Simulation summary

- Hf3C2N (space group P-3m1): the bands' velocities (r²SCAN, with PBEsol's spin-orbit correction) ħω_p (r2SCAN, incl. any SOC correction) 5.19 eV